Formula, Space group, Case, Functional, Remark, Result
diffusion of the substitutional P–Al-vacancy pair along the Σ3 (111)[1-10] STGB of CsCl-type IrAl, -, -, GGA-PBEsol, not checked against measurements, segregation energy from the same defect in bulk IrAl (negative if bound) -0.50 eV
"molybdenum (100) (clean starting surface, added fluorine coverage 1.3 nm⁻²)", -, "recoil ejection of F from the surface, T = 0 K, cell area A = 0.79 nm², outward recoil ⊥ surface, outermost F bound to 2 substrate Mo atoms", r²SCAN, -, mean length of its F-Mo bonds to the surface (before the kick) 2.14 Å; Bader charge of the kicked F (before the kick) -0.70 e; mean Bader charge of the Mo bonded to it (before the kick) 0.26 e
o-HfO2, Pca2_1, "point defect Ti_Hf, charge -1, spin 1/2, about C1 symmetry, nucleus: Ti with 7 O at 2.03 to 2.39 Å, part of the defect and with the most spin", r2SCAN on HSE06 geometries, not checked against measurements; the electron may be partly the host's own, quadrupole coupling eQVzz/h of ⁴⁷Ti 54.3 MHz
SrF2(111), -, "reaction Sr* + 2 F* + SiI4(g) → Sr vacancy + SrFI(g) + SiFI3(g) at a top Sr atom (originally bonded to 7 F), surface area of 1.29 nm² per cell", RPBE//r2SCAN+rVV10, r2SCAN+rVV10 missed its lab check on which materials etch, overall reaction energy per atom removed 4.19 eV
ordered In0.25Al0.75P, P-43m, "point defect Si_In, ordered alloy, under the most favorable growth conditions for the defect, Δμ_Si = 0 eV and Δμ_In = -0.39 eV relative to the elemental phases", r2SCAN with HSE06 band edges, not checked against measurements, formation energy with Fermi level at valence band top (charge +1) -1.26 eV; formation energy with Fermi level at valence band top (charge -1) 3.82 eV; formation energy with Fermi level in mid gap -0.06 eV
bare monoclinic ZrO2(-111), -, "ordered monolayer of the phosphonic acid C7H9O3P (R-PO(OH)2 → RPO3H* + H*, R = benzyl, H* on a surface anion), 2.25 molecules per nm², 1 per cell", rev-vdW-DF2, "this kind of calculation missed its lab check; protons moved, so the layer isn't quite the equation's product", "monolayer thickness (from the uncoated surface's top atom to the molecules', not counting H) 3.7 Å"
Pt2Al3, P-3m1, "free-standing [2-1-10] NW (diameter 0.98 nm), modeled as a periodic Al12Pt8 cell of 20 atoms", r²SCAN, partly reconstructed from the ideal cut, density of states at the Fermi level 0.444 states/(eV atom)
the gas-phase ligand exchange Sc(Me-amd)Cp2 + SiH3N(CH3)2 → Sc(N(CH3)2)Cp2 + SiH3N(C(CH3)(NCH3))(CH3), -, "Me-amd: N,N'-dimethylacetamidinate", transition-state theory with Eckart tunneling on PBE0-D3(BJ)//ωB97X-D3(BJ), not checked against measurements, "log10 of the rate constant in cm³ molecule⁻¹ s⁻¹ (100 °C, high-pressure limit) -28.7; log10 of the rate constant in cm³ molecule⁻¹ s⁻¹ (200 °C, high-pressure limit) -26.3; log10 of the rate constant in cm³ molecule⁻¹ s⁻¹ (300 °C, high-pressure limit) -24.8; log10 of the rate constant in cm³ molecule⁻¹ s⁻¹ (400 °C, high-pressure limit) -23.6"